Calculated properties

1. gaseous GeMe3(OCH2CF3), name: trimethyl(2,2,2-trifluoroethoxy)germane: G0W0@ωB97X-D3(BJ)//ωB97X-D3(BJ) (remark: not checked against measurements) binding energy of occupied level 22 (counted from the highest, with levels of like energy grouped) 38.1 eV, binding energy of occupied level 23 (counted from the highest, with levels of like energy grouped) 40.7 eV